amorphous SiO2 with 4.1 OH per nm², reaction Ru(tmm)(CO)3 → Ru(tmm)(CO)2* + CO (Ru(tmm)(CO)3 = tricarbonyl(trimethylenemethane)ruthenium) at a full inhibitor layer of pivalic acid (bound by tBuCOOH + OH* → C5H9O2* + H2O; 2.8 per nm²), less one molecule per cell,, 1.45 nm² cell; r2SCAN+rVV10 (remark: one patch of a glass that a learned potential made; the slab has a lower form); interatomic distance between the reacting ruthenium and oxygen atoms at the transition state 2.85 Å; interatomic distance between the reacting ruthenium and carbon atoms at the transition state 2.89 Å
clean Ru(0001) surface, reaction [C2H5O]* + Ru(dmbd)(CO)3 → [C2H5O]Ru(dmbd)(CO)2* + CO (Ru(dmbd)(CO)3 = tricarbonyl(2,3-dimethylbutadiene)ruthenium) at a full inhibitor layer of ethanol (bound by EtOH → C2H5O* + ½ H2; 5.7 per nm²), 1.57 nm² cell; r2SCAN+rVV10 (remark: a spectator ligand has slipped on or left its metal; an unconfirmed saddle); interatomic distance between the reacting ruthenium and oxygen atoms at the transition state 2.15 Å; interatomic distance between the reacting ruthenium and carbon atoms at the transition state 2.86 Å